Y3Ru2Ga (P4/mmm, No. 123) by r²SCAN → volume 20.7 A^3/atom
Ce2ScI6 (C2/m, No. 12) by r²SCAN+rVV10 → calculated direct band gap 0.28 eV, calculated E_gap with SO coupling 0.16 eV